Computed values

We ran DFT-HSE06 on the VRh5 (010) surface (Cmmm, no. 65) (22.5 Å slab) and found that its D(E) averaged from about 0.2 eV below to about 0.2 eV above EF is 0.615 states/eV per atom.

When NpN (Fm-3m) is measured, the ordered moment is 1.4 μB (for Np). When NaCl-type neptunium mononitride is calculated with DFT-r2SCAN, the D(E) averaged from about 0.2 eV below to about 0.2 eV above EF is 1.502 states/eV per atom, the average Fermi velocity is 1.991 10⁵ m/s, the spin polarization P close to the Fermi level is 61.32 % and the highest spin moment of any atom is 3.269 μB.

We ran BEEF-vdW on the Sc5Cu4Al (101) surface (P4/mmm, no. 123) (12.6 Å slab) (remark: doubtful) and found that its D(E) averaged from about 0.2 eV below to about 0.2 eV above EF is 0.904 states/eV per atom.

We ran DFT-HSE06 on the Zr6CuAs2 (10-10) surface (P-62m, no. 189) (19.2 Å slab) and found that its D(E) averaged from about 0.2 eV below to about 0.2 eV above EF is 0.663 states/eV per atom.

We ran DFT-PBEsol on the Y3RhNi (010) surface (P21/m, no. 11) (11.8 Å slab) and found that its D(E) averaged from about 0.2 eV below to about 0.2 eV above EF is 0.794 states/eV per atom.

When the Hf2CrN3 (001) surface (Immm, no. 71) (9.2 Å slab) is calculated with HSE12s, the D(E) averaged from about 0.2 eV below to about 0.2 eV above EF is 0.225 states/eV per atom, the spin polarization P close to the Fermi level is 29.48 % and the highest spin moment of any atom is 2.778 μB.

When a thin film exposing the (110) face of Sc2HfGa (film thickness ~9 Å, plane indexed on the ordered lattice, Pb replacing the outermost Ga atoms) is calculated with DFT-PBEsol, the D(E) averaged from about 0.2 eV below to about 0.2 eV above EF is 1.062 states/eV per atom.

We ran DFT-PBEsol on the Ni2Sn (10-10) surface (P63/mmc, no. 194) (11.0 Å slab) and found that its D(E) averaged from about 0.2 eV below to about 0.2 eV above EF is 0.716 states/eV per atom.

We ran DFT-HSE06 on the NbPd4 (100) surface (I4/m, no. 87) (9.4 Å slab) and found that its D(E) averaged from about 0.2 eV below to about 0.2 eV above EF is 0.467 states/eV per atom.

We ran BEEF-vdW on the (101) surface of V5MnRu4 (P4/mmm) (11.5 Å film) and found that its D(E) averaged from about 0.2 eV below to about 0.2 eV above EF is 0.918 states/eV per atom.

When the WMo (100) surface (P4/nmm, no. 129) (8.9 Å slab) is calculated with DFT (LDA) (remark: doubtful), the D(E) averaged from about 0.2 eV below to about 0.2 eV above EF is 0.840 states/eV per atom.

When CaMg2Ir (Cmcm, no. 63) is calculated with rev-vdW-DF2, the D(E) averaged from about 0.2 eV below to about 0.2 eV above EF is 0.430 states/eV per atom.

When a thin film exposing the (100) face of TaNb2W2Mo (~10 Å thick, indexed on the ordered crystal's axes) is calculated with EV93, the D(E) averaged from about 0.2 eV below to about 0.2 eV above EF is 1.244 states/eV per atom.

We ran vdW-DF3-opt2 on the Pt4B (0001) surface (R-3m, no. 166) (5.3 Å slab) (remark: doubtful) and found that its D(E) averaged from about 0.2 eV below to about 0.2 eV above EF is 0.873 states/eV per atom.

When the (11-20) surface of BaPdInGa (R3m) (4.5 Å film) is calculated with optB88-vdW (remark: doubtful), the D(E) averaged from about 0.2 eV below to about 0.2 eV above EF is 0.477 states/eV per atom.

We ran DFT-HSE06 on the (100) surface of NiHfAs2 (P4/nmm) (7.6 Å film) and found that its D(E) averaged from about 0.2 eV below to about 0.2 eV above EF is 0.481 states/eV per atom.